Computed values

Task: estimate the TASK result for LuAlSi (Cmcm) (remark: not checked against measurements).
Answer: resistivity–mean free path product for transport along a, constant-λ approximation 12.9 ×10⁻¹⁶ Ω m², ρ₀λ product along b (constant mean free path approximation) 32.3 ×10⁻¹⁶ Ω m², ρλ along the c axis at constant λ 20.5 ×10⁻¹⁶ Ω m² and orientation-averaged ρ₀λ figure of merit in the constant-mean-free-path approximation 19.1 ×10⁻¹⁶ Ω m²

Task: estimate the PBEsol on r²SCAN geometries result for In on Al's site in AuAl2 (Fm-3m) (remark: not checked against measurements).
Answer: heat of solution of indium (references: bulk In and bulk Al) 0.62 eV